{"formula": "Ba₃Zn₅", "sg": "P6₃/mmc", "xc": "r2SCAN meta-GGA", "nearest neighbours (Zn–Zn) [Å]": 2.56, "nearest neighbours (Ba–Zn) [Å]": 3.50}
{"formula": "Ti4C2SbS", "sg": "P-6m2", "xc": "r2SCAN meta-GGA", "nearest neighbours (Ti–C) [Å]": 2.15, "nearest neighbours (Ti–S) [Å]": 2.51, "nearest neighbours (Ti–Sb) [Å]": 2.90}
{"formula": "NaAgPuBr5", "sg": "C2/c", "xc": "r²SCAN+U", "nearest neighbours (Ag–Br) [Å]": 2.68, "nearest neighbours (Na–Br) [Å]": 2.85, "nearest neighbours (Pu–Br) [Å]": 2.87}
{"formula": "C₁₄H₁₈I₂N₂P₂", "sg": "P2₁", "xc": "r²SCAN+rVV10", "nearest neighbours (H–I) [Å]": 3.06}
{"formula": "RhPt12Ga3", "sg": "P4/mmm", "xc": "r2SCAN meta-GGA", "nearest neighbours (Pt–Ga) [Å]": 2.74, "nearest neighbours (Pt–Pt) [Å]": 2.75, "nearest neighbours (Rh–Pt) [Å]": 2.77}
{"formula": "Sr₆Ga₅N", "sg": "R3̄c", "xc": "r2SCAN meta-GGA", "nearest neighbours (Sr–N) [Å]": 2.59, "nearest neighbours (Ga–Ga) [Å]": 2.70}
{"formula": "MnAu₅", "sg": "P4/mmm", "xc": "r2SCAN meta-GGA", "nearest neighbours (Mn–Au) [Å]": 2.76, "nearest neighbours (Au–Au) [Å]": 2.89}
{"formula": "Y₄Bi₃P", "sg": "Cmmm", "xc": "r²SCAN+rVV10", "nearest neighbours (Y–P) [Å]": 2.94, "nearest neighbours (Y–Bi) [Å]": 3.07}